DFT results

the aqueous equilibrium [TeOF3(OH)2]⁻ ⇌ [TeO2F3(OH)]²⁻ + H⁺ by ωB97M-V/C-PCM//B3LYP-D4 with no outer waters and a literature proton hydration energy (remark: the same calculation in ωB97M-V/SMD missed its lab check) → pKa (25 °C) 11.2
reaction [InF₂(H₂O)₄]⁺(aq) ⇌ [InF₂(OH)(H₂O)₃](aq) + H⁺(aq) by ωB97M-V/SMD//B3LYP-D4 with 12 explicit outer waters (remark: this method missed its lab check; the method's mean absolute error on like measurements is 1.6 log units) → pKa (25 °C) 7.3, ΔG° of reaction at 25 °C 41.5 kJ/mol
the aqueous equilibrium [TiO(C2H2O4)(H2O)4]²⁺ ⇌ [Ti(C2O4)(OH)(H2O)3]⁺ + H2O + H⁺, ligand, in any protonation state: oxalate by ωB97M-V/SMD//B3LYP-D4 with 12 explicit outer waters plus a DLPNO-CCSD(T) correction found without them (remark: the same calculation in ωB97M-V/SMD missed its lab check; the method's mean absolute error on like measurements is 1.9 log units; a structure keeps a stray imaginary mode) → pKa (25 °C) 0.8
the aqueous equilibrium [Pd(NH3)2(H2O)2]²⁺ ⇌ [Pd(NH3)2(OH)(H2O)]⁺ + H⁺ by DLPNO-CCSD(T)/CBS//B3LYP-D4 plus ωB97M-V/SMD solvation with no outer waters and a literature proton hydration energy (remark: the same calculation in ωB97M-V/SMD missed its lab check; the method's mean absolute error on like measurements is 4.4 log units) → pKa (25 °C) 3.7
reaction [SbF(OH)₂(H₂O)](aq) ⇌ [SbF(OH)₃]⁻(aq) + H⁺(aq) by r2SCAN-D4/SMD//B3LYP-D4 with 12 explicit outer waters (remark: the same calculation in ωB97M-V/SMD missed its lab check; the method's mean absolute error on like measurements is 2.6 log units) → pKa (25 °C) 5.4
the aqueous equilibrium [Cd(C3H4N2)(H2O)5]²⁺ ⇌ [Cd(C3H3N2)(H2O)5]⁺ + H⁺, ligand, in any protonation state: pyrazole by ωB97M-V/C-PCM//B3LYP-D4 with no outer waters and a literature proton hydration energy (remark: the same calculation in ωB97M-V/SMD missed its lab check) → pKa (25 °C) 6.6
acid dissociation [VO(OH)(H₂O)₄]²⁺ ⇌ [VO₂(H₂O)₄]⁺ + H⁺ in water by ωB97M-V/C-PCM//B3LYP-D4 with no outer waters and a literature proton hydration energy (remark: the same calculation in ωB97M-V/SMD missed its lab check) → pKa (25 °C) -17.5
H⁺ release from C₆H₁₃NO₄ forming C₆H₁₂NO₄⁻ in aqueous medium, ligand, in any protonation state: bicinate by r2SCAN-D4/SMD//B3LYP-D4 with no outer waters and a literature proton hydration energy (remark: the same calculation in ωB97M-V/SMD missed its lab check; the method's mean absolute error on like measurements is 3.4 log units) → pKa (25 °C) 11.8
reaction [Zr(OH)₄(H₂O)₂](aq) ⇌ [Zr(OH)₅(H₂O)]⁻(aq) + H⁺(aq) by r2SCAN-D4/SMD//B3LYP-D4 with 12 explicit outer waters (remark: the same calculation in ωB97M-V/SMD missed its lab check; the method's mean absolute error on like measurements is 2.6 log units) → pKa (25 °C) 6.1
the aqueous equilibrium [Ru(NH2OH)(H2O)5]²⁺ ⇌ [Ru(NH2OH)(OH)(H2O)4]⁺ + H⁺, ligand, in any protonation state: hydroxylamine by r2SCAN-D4/SMD//B3LYP-D4 with 12 explicit outer waters (remark: the same calculation in ωB97M-V/SMD missed its lab check; the method's mean absolute error on like measurements is 2.6 log units) → pKa (25 °C) 4.7
BiF₂(H₂O)₅+ = BiF₂(OH)(H₂O)₂ + 2 H₂O + H+ (aqueous) by DLPNO-CCSD(T)/CBS//B3LYP-D4 plus ωB97M-V/SMD solvation with no outer waters and a literature proton hydration energy (remark: the same calculation in ωB97M-V/SMD missed its lab check; the method's mean absolute error on like measurements is 4.4 log units) → pKa (25 °C) -0.9
acid dissociation [Cr(OH)(H₂O)₅]²⁺ ⇌ [Cr(OH)₂(H₂O)₄]⁺ + H⁺ in water by ωB97M-V/SMD//B3LYP-D4 with 12 explicit outer waters (remark: this method missed its lab check; the method's mean absolute error on like measurements is 1.6 log units) → pKa (25 °C) 4.7, ΔG° of reaction at 25 °C 27.0 kJ/mol